DFT results

r²SCAN gives Ag at the Σ5 (210)[001] symmetric tilt grain boundary in fcc Cu (replacing Cu, 7.0 solute atoms per nm²) a smallest distance between an silver atom and any copper atom of 2.68 Å, a net atomic charge of the Ag solute from Bader analysis of -0.10 e and an increase in normal expansion over the pure, solute-free grain boundary of 0.35 Å.